Calculated properties

Crystal, Symmetry, System, Functional, Frequency of the lowest Γ-point optical mode (negative values denote imaginary frequencies) [cm⁻¹]
CaF2-type CoSi2, -, uniaxial [110] strain of -3%, GFN1-xTB (tight binding), 297.7
YNbO4, P-4m2, -, optB88-vdW, -197.5
WC-type NbN, P-6m2, -, DFT-PBEsol, 526.6
L12 TiZn3, Pm-3m, -, DFT-PBEsol, 141.5